CuGaOS in #14 | DD-r²SCANH with spin-orbit coupling | excess of the least direct gap over the band gap by DD-r2SCANH: 0.00 eV
ScInS3 in Cmc21 | DD-r²SCANH with spin-orbit coupling | excess of the least direct gap over the band gap by DD-r2SCANH: 0.11 eV
β-Y2Si2O7 in C2/m | DD-r²SCANH with spin-orbit coupling | excess of the least direct gap over the band gap by DD-r2SCANH: 0.00 eV
TeOF2 in P21 | DD-r²SCANH with spin-orbit coupling | excess of the least direct gap over the band gap by DD-r2SCANH: 0.02 eV
SrNb2O6 in P21/c | DD-r²SCANH with spin-orbit coupling | excess of the least direct gap over the band gap by DD-r2SCANH: 0.00 eV
Sr2(O2)F2 in #12 | DD-r²SCANH with spin-orbit coupling | excess of the least direct gap over the band gap by DD-r2SCANH: 0.34 eV
SiTeS in P21/c | DD-r²SCANH with spin-orbit coupling | excess of the least direct gap over the band gap by DD-r2SCANH: 0.12 eV
BiAl(BO3)2 in #148 | DD-r²SCANH with spin-orbit coupling | excess of the least direct gap over the band gap by DD-r2SCANH: 0.15 eV
Ca2NbO4Br in Pbcm | DD-r²SCANH with spin-orbit coupling | excess of the least direct gap over the band gap by DD-r2SCANH: 0.00 eV
Cd4ZnS5 in #160 | DD-r²SCANH with spin-orbit coupling | excess of the least direct gap over the band gap by DD-r2SCANH: 0.00 eV
RbCu2TaTe4 in #40 | DD-r²SCANH with spin-orbit coupling | excess of the least direct gap over the band gap by DD-r2SCANH: 0.07 eV
Li2W2O7 in #2 | DD-r²SCANH with spin-orbit coupling | excess of the least direct gap over the band gap by DD-r2SCANH: 0.06 eV
LiWO2(AsO4) in #33 | DD-r²SCANH with spin-orbit coupling | excess of the least direct gap over the band gap by DD-r2SCANH: 0.04 eV
Cd2OS in #122 | DD-r²SCANH with spin-orbit coupling | excess of the least direct gap over the band gap by DD-r2SCANH: 0.00 eV
ZnAl2S4 in I-4 | DD-r²SCANH with spin-orbit coupling | excess of the least direct gap over the band gap by DD-r2SCANH: 0.03 eV
Pb3TiO5 in #4 | DD-r²SCANH with spin-orbit coupling | excess of the least direct gap over the band gap by DD-r2SCANH: 0.22 eV